| formula | space group | case | method | result |
|---|---|---|---|---|
| Ti<sub>6</sub>C<sub>3</sub>N | C2 | - | r2SCAN meta-GGA | electronic DOS in a window of about ±0.2 eV centered on the Fermi energy 0.472 states/eV per atom |
| Ti3Fe2Pd | P4/mmm | - | r2SCAN meta-GGA | formation energy from the elements -0.32 eV/atom |
| SrAg6As2 | P4/mmm | at 6 GPa | DFT (PBEsol) | electronic DOS in a window of about ±0.2 eV centered on the Fermi energy 0.342 states/eV per atom |
| BaTa<sub>2</sub>Sb<sub>2</sub>O<sub>11</sub> | Cm | - | SevenNet-0 (machine-learned potential) | formation energy from the elements -2.20 eV/atom |